First-principles data

[rigid-ion Morse (force field)] Mg2O4Si (C2/m, no. 12), at a pressure of 7.5 GPa: enthalpy relative to the Pnma structure = 198.2 meV/atom